At the r²SCAN+rVV10 level, a ferroelectric o-phase (Pca21) Hf0.5Zr0.5O2 (001) layer between two grounded Ti-terminated TiN (111) contacts (8 cation planes thick, ordered alloy, rock-salt TiN strained to fit the film, abrupt single-domain model, polarization counted from cubic fluorite, polarized from bottom to top, with one added O atom between cation planes 5 and 6 from the bottom, one per 79 Å², neutral cell) (remark: not checked against measurements; the added atom left the layer that it was put in; the film became distorted at an interface) shows a relaxed nearest-neighbor O–Zr distance for the added O of 2.11 angstrom, a distance from the added O to the nearest O (after relaxation) of 2.35 Å and a relaxed nearest-neighbor O–Hf distance for the added O of 2.08 angstrom.
At the PBEsol on HSE06 geometries level, substitutional Hf on the Y site neighboring substitutional F on the O site (Hf_Y–F_O) in cubic yttria (charge -2, spin 1, on the Y site with 6 O at a mean 2.28 Å, about C1 symmetry, nucleus: F with 4 Y at 2.28 to 2.43 Å and 3 O at 2.56 to 2.61 Å, part of the defect, 4.16 Å from the atom with the most spin) shows a Voronoi atomic spin population ρ of 0.022 electrons.
According to RPBE ΔSCF on r²SCAN+rVV10 geometries, a C atom (bonded to H and 2 C, and to 2 Mo of the surface; one of 2 alike) of intact adsorbed Ru(acac)3 on bare Mo(110) (coverage 0.65 per nm²) (remark: its lab check passed, but had no case like this; partly dissociated, with a bond stretched by over 18%; at best metastable, as a reacted form is lower) has a C 1s binding energy (referenced to the Fermi level, calibrated to one measured line) of 284.38 eV.
At the rev-vdW-DF2//r²SCAN+rVV10 level, a neutral Te atom on Ge's site in Cl-covered Ge(001)-2×1 (1.28 nm² cell) (remark: r2SCAN+rVV10 missed its lab check) shows an energy change on moving the atom from the ninth layer to the top layer of -1.37 eV, a segregation energy from layer 9 to layer 2, negative if favorable of -1.14 eV, a segregation energy to the 3rd atomic layer from the 9th, between the dimer rows (negative = energetically favored) of -0.23 eV, an energy change on moving the atom from the ninth to the fourth layer, between dimer rows of -0.27 eV, an E(layer 4, under a dimer row) − E(layer 9) of -0.04 eV and an E_seg(9→6), negative = favourable of -0.07 eV.
At the r2SCAN meta-GGA level, an extra Ni atom in amorphous In2O3 (charge +3, mean over cells' lowest sites) (remark: this method missed its lab check; a learned potential made the glass) shows a nearest-neighbour distance from Ni of 1.83 angstrom.
According to r²SCAN with HSE06 band edges, substitutional Pt on the Zr site (Pt_Zr) in HZO (P2_1, monoclinic) (chemically ordered alloy) has a no-phonon line energy for electron trapping by the defect in charge state 0 of 2.88 eV, a reorganization energy for electron capture by the q = 0 defect of 1.63 eV, an average vibrational quantum for electron capture by a centre of charge 0 of 54 meV, a S (Huang–Rhys, lower bound) for e⁻ capture at q = 0 of 30.1, a classical barrier height E_b for radiationless electron capture at defect charge 0 of 0.24 eV and a luminescence band width at 300 K for capture of an electron by the defect with charge 0 of 0.79 eV.
At the ωB97X-D3(BJ) level, the exchange reaction GeCl4(g) + BBr3(g) → GeBrCl3(g) + BBr2Cl(g) shows a 298 K reaction entropy at 1 bar of 20.1 J/(mol K) and a zero-point vibrational energy contribution to the heat of reaction of 0.3 kJ mol⁻¹.
At the HSE06 hybrid DFT level, Ge interstitial migration in zinc-blende gallium(III) arsenide (path: the lowest for long-range travel, charge 0) (remark: the same calculation in r2SCAN missed its lab check) shows a minimum eigenvalue of ΔP_ij = P_ij(saddle) − ⟨P_ij(ground state)⟩, averaged over orientations, P being the elastic dipole tensor (positive for expansion) of -3.2 eV, a middle eigenvalue of ΔP = P_saddle − ⟨P_ground state⟩, with ⟨ ⟩ the average over orientations (positive for lattice expansion) of -1.2 eV and a highest principal value of the activation elastic dipole tensor (saddle point minus orientation-averaged ground state, positive for expansion) of -0.8 eV.
At the optB88-vdW//rev-vdW-DF2 level, the reaction SiH3CH3* → SiH2CH3* + H* on Si-terminated PtSi(011) (axes b < a < c) precovered with 3.8 CH2CHCH2 per nm² (surface cell area 1.58 nm²) (remark: the same calculation in rev-vdW-DF2 missed its lab check on clean surfaces' barriers) shows an E_a from the adsorbed reactant of 0.93 eV, a reverse barrier referenced to the products adsorbed separately of 1.56 eV, an apparent activation barrier, referenced to the gas-phase reactant of 0.44 eV and a change in transition-state energy from the clean surface, with both energies relative to the gas of 0.37 eV.
At the r²SCAN+rVV10//rev-vdW-DF2 level, the dissociation of adsorbed SiH3CH3 into adsorbed SiH2CH3 and adsorbed H on the Si-terminated (011) surface of MnP-type RhSi (b < a < c setting) precovered with 10.1 F per nm² (surface cell area 1.58 nm²) (remark: the same calculation in rev-vdW-DF2 missed its lab check on clean surfaces' barriers; the surface itself rearranges; the layer rearranges into a lower form than its reference; the layer has a lower arrangement that the search missed; counts from the reactant's rearranged layer; may include a further rebuilding of the surface; the barrier may be too low, as DFT didn't follow the whole path) shows an E_a from the adsorbed reactant of 0.02 eV.
According to HSE06-D3(BJ)//r²SCAN+rVV10, the reaction TiCl4 → TiCl3* + Cl* (dissociative adsorption) on bare (101) surface of anatase TiO2 (1.16 nm² supercell) (remark: r2SCAN+rVV10 missed its lab check on barriers) has an activation energy from the adsorbed state of 0.33 eV, a transition state energy E_TS referenced to the non-interacting reactants of -1.70 eV, a reverse activation energy of 0.23 eV and an overall reaction barrier, taken as the largest uphill energy difference from any earlier to any later state of 0.33 eV.
According to DFT (PBEsol), Br in an interstitial position (Br_i) in rhombohedral perovskite LAO (in the lowest-energy configuration along its migration path) (remark: rough, as the host's stress is far from linear; a rival form or path lies close; not checked against measurements) has a lowest principal value of the elastic dipole tensor for q = -1, E_F = E_VBM (positive = expansive) of 21.1 eV, a second-largest principal value of the elastic dipole tensor P_ij at q = -1 with the Fermi level at the valence band edge (positive sign for expansion) of 48.4 eV and a maximum eigenvalue of the elastic dipole tensor P_ij for q = -1 and E_F = E_VBM (positive = expansive) of 50.3 eV.
According to RPBE//r²SCAN+rVV10, the reaction Hf(NMe2)3* + F* → Hf vacancy + HfF(NMe2)3(g) at a top Hf atom (originally bonded to 6 F) on (-111) surface of HfF4 (1.78 nm² surface cell) (remark: not checked against measurements; a state may be metastable) has an etch product desorption energy of 0.32 eV.
According to HSE06 hybrid DFT, substitutional Pt on the Al site (Pt_Al) in cubic InAl3As4 (P-43m, cubic) (chemically ordered alloy) has a no-phonon line energy for electron trapping by the defect in charge state 0 of 1.19 eV, a reorganization energy for electron capture by the q = 0 defect of 0.17 eV, an average vibrational quantum for electron capture by a centre of charge 0 of 25 meV, a S (Huang–Rhys, lower bound) for e⁻ capture at q = 0 of 6.9, a classical barrier height E_b for radiationless electron capture at defect charge 0 of 1.48 eV and a peak emission energy E_em for electron capture at charge 0 (if radiative) of 1.01 eV.
According to r2SCAN meta-GGA, Sn migration by the vacancy mechanism in RuTi (Pm-3m) (on Ti's site, paired with a vacancy of Ti, rich limits set by the pure elements or spontaneous vacancies, ignoring other compounds) (remark: this method missed its lab check; an upper bound; diffusion in real samples may be far faster) has a Q with thermal equilibrium vacancies (Ru-rich limit) of 4.73 eV and a Q with thermal equilibrium vacancies (Ti-rich limit) of 6.43 eV.
At the r²SCAN+rVV10 level, SrTiO3 (perovskite, 8 f.u.) with 1 In-for-Ti and 1 Nb-for-Ti substitutions (most favorable arrangement found, cell and ions relaxed, space group P1, referred to pseudo-cubic axes a ≤ b ≤ c) (remark: not checked against measurements; the cell is polar, so this may be a frozen ferroelectric's response; omits the quantum motion that keeps real SrTiO3 non-polar; includes local shifts around the defects) shows an ionic polarization P_ion (nominal charges) of 13.4 μC/cm².